{"compound": "the gas-phase dissociative ionization e⁻ + C2H5I → CH2ICH2⁺ (rearranged) + H + 2 e⁻", "system": "parent molecule: iodoethane", "method": "r2SCAN-D4//ωB97X-D3(BJ)", "0 K thermochemical threshold energy [eV]": 11.32}